Computed values

LiGaO2 (P4/mmm)
functional: MS2
remark: doubtful: it includes the strain energy of another functional's geometry
total energy with respect to the R-3m-ordered phase: 152.6 meV per atom

ordered Ba0.5Sr0.5O (Imma), P-1 order
functional: PBEsol
remark: doubtful: it includes the strain energy of another functional's geometry
total energy with respect to the R-3m-ordered phase: 13.07 meV per atom